First-principles data

InAl2N2Sb (Cm)
functional: r2SCAN+SOC
ΔH<sub>f</sub>: -0.52 eV/atom

Ni<sub>3</sub>IrCa<sub>2</sub>P<sub>4</sub> (P-4m2, No. 115), external pressure of 16 GPa
functional: HISS+SOC
calculated band gap: 0.00 eV

OsUB<sub>4</sub> (Cmmm, No. 65)
functional: GGA-PBEsol
ΔH<sub>f</sub>: -0.50 eV/atom

Sc3GeN (Pm-3m)
functional: HSE12
Poisson's ratio (Hill): 0.209
polycrystalline longitudinal elastic wave velocity v<sub>l</sub>: 7.452 km s⁻¹
polycrystalline transverse sound velocity: 4.520 km s⁻¹
elastic-constant Debye temperature T<sub>D</sub>: 586.7 K